Within HSE, Li3SO4F (space group P-43m) is found to have a calculated smallest direct gap of 9.209 eV.
Within optB86b-vdW, NpGa₃ (space group No. 123) (under uniaxial strain of +1.5% in the [110] direction) (remark: not the ground state) is found to have a net magnetic moment of 0.00 μB per atom.
RbNCO (space group No. 160) (using the KNCO cell parameters) was studied in HSE, where its lowest optical phonon at the zone centre (negative if imaginary) equals 138.8 cm⁻¹.
Within GGA-PBEsol, CrAu2 (space group Pnma) (at 12 GPa) is found to have a density of states within about 0.4 eV of the Fermi level of 0.680 states/eV per atom and a largest spin moment on one atom of 3.218 μB.